Calculated properties

N12-SX run on CsRbAl2S4 in C2, -1% uniaxial strain along [010] finished: computed band gap Eg = 4.56 eV
DFT-PBEsol run on B3 beryllium telluride finished: formation enthalpy = -0.35 eV per atom
PET-MAD-S 1.6+D3(BJ) (machine-learned potential) run on Xe in P63/mmc, at 3 GPa (remark: without LO-TO splitting) finished: highest optical phonon frequency at Γ = 91 cm⁻¹
PBEsol+DMFT run on Mg3MoP4 in Pmn2_1, uniaxial strain ε = +0.5% along [100] finished: largest long-lived d-shell local moment in the paramagnetic state = 0.056 μB, largest unscreened (instantaneous) d-shell local moment = 1.746 μB
r²SCAN+SOC run on hexagonal Sc3In in P63/mmc finished: density of electronic states g(E) within roughly 0.2 eV on either side of the Fermi level = 1.780 states/eV per atom
DFT-PBEsol run on Al4PAs2Sb in I-42m (remark: without LO-TO splitting) finished: highest optical phonon frequency at Γ = 408 cm⁻¹
DFT-PBEsol run on CuAgHgSnSe2Te2 in C2 finished: bulk modulus = 52 GPa
DFT-r2SCAN run on Sr3Ag2Cu2P4 in P-3m1 finished: bulk modulus = 67 GPa
DFT-PBEsol run on PdRh2Zn in I-4m2 finished: bulk modulus = 224 GPa
r²SCAN+D4 run on Cs2SiS3 in C2/m finished: atomic volume = 33.1 Å³ per atom
DFT-r2SCAN run on Mg7S2Se3Te2 in R3m, +2% biaxial (0001) strain at constant perpendicular cell length finished: strain energy per atom = 7.173 meV per atom, mean biaxial stress (tension positive) = 2.029 GPa
DFT-PBEsol run on V6CN2 in P-31m, lattice fixed to that of Ta6CN2 finished: density of electronic states g(E) within roughly 0.2 eV on either side of the Fermi level = 0.772 states/eV per atom
DD-r²SCANH run on hafnium germanate (HfGeO4) in Cmmm, under an applied pressure of 5 GPa finished: computed band gap Eg = 4.33 eV
DFT-HSE06 run on Ti3AuZn2 in P4mm finished: atomic volume = 16.0 Å³ per atom
PET-OMAD-S (machine-learned potential) run on CsBe4As3 in P4/mmm finished: atomic volume = 18.1 Å³ per atom
DFT-r2SCAN run on tantalum pentoxide (Ta2O5) in Cmmm, under biaxial strain of +2.4% in the (010) plane finished: unit-cell edge length a = 3.930 Å, b lattice parameter = 12.86 Å, lattice constant c = 3.950 Å, crystal density = 7.353 g/cm^3, average nearest-neighbor distance = 1.954 Å, minimum distance from Ta to its nearest neighbors = 1.897 Å; vs measured: unstrained Ta2O5 (phase not stated): density = 8.2 g/cm³ (printed as specific gravity)